| compound | symmetry | method | remark | result |
|---|---|---|---|---|
| Rb2C2 | Pnma, orthorhombic | HSE06 | - | calculated direct band gap 4.93 eV; calculated E_gap with SO coupling 4.87 eV |
| K3Y2ScO6 | C2/m, monoclinic | r²SCAN | - | calculated direct band gap 4.52 eV |
| CsTi(SO4)2 | P-1, triclinic | HSE06 | - | calculated direct band gap 3.00 eV |
| ZnCoGeO4 | P4122, tetragonal | HSE06 | - | calculated direct band gap 3.10 eV |
| SrSmCuSe2S | Cmcm | HSE06 | 4f levels left out | calculated direct band gap 2.21 eV |
| La2TeS2 | P-3m1, trigonal | HSE06 | - | calculated direct band gap 3.03 eV; calculated E_gap with SO coupling 2.50 eV; calculated min. direct gap (incl. SOC) 2.90 eV |
| CaHg2CdF8 | I-4m2, tetragonal | HSE06 | - | calculated direct band gap 4.07 eV; calculated E_gap with SO coupling 3.92 eV; calculated min. direct gap (incl. SOC) 3.92 eV |
| Li3CrH2O2 | Cmmm, orthorhombic | HSE06 | - | calculated direct band gap 4.41 eV |
| Cs2KVOF5 | I4mm, tetragonal | HSE06 | - | calculated direct band gap 4.17 eV |
| PdSe2S4Br2 | P-1, triclinic | HSE06 | - | calculated direct band gap 2.11 eV; calculated E_gap with SO coupling 2.11 eV |
| BaZnMn2F8 | P2/m | HSE06 | - | calculated direct band gap 4.94 eV |
| LiTl2AlF6 | Fm-3m, cubic | HSE06 | - | calculated direct band gap 5.51 eV; calculated E_gap with SO coupling 5.29 eV; calculated min. direct gap (incl. SOC) 5.29 eV |
| Cs3Y2BiSe6 | C2/m, monoclinic | HSE06 | - | calculated direct band gap 3.36 eV; calculated E_gap with SO coupling 2.61 eV; calculated min. direct gap (incl. SOC) 2.61 eV |
| RbK5H6 | C2/m, monoclinic | r²SCAN | - | calculated direct band gap 3.75 eV |
| Co4InO8 | Cm, monoclinic | HSE06 | - | calculated direct band gap 2.04 eV |
| Cu3Ni(OH)6Br2 | R-3m | r2SCAN+U | - | calculated direct band gap 1.83 eV |